formula; symmetry; case; method; result
BaNb7O9; P4/mmm; -; r2SCAN; bulk elastic modulus 216 GPa
D03 TaW3; -; spin-orbit: if heavy; the Boltzmann equation for a metal (r2SCAN, scaled by Ziman's formula, with PBEsol's spin-orbit correction); phonon contribution to the resistivity at 77 K from Ziman's formula with the r2SCAN functional and any spin-orbit coupling (SOC) correction 0.67 uOhm cm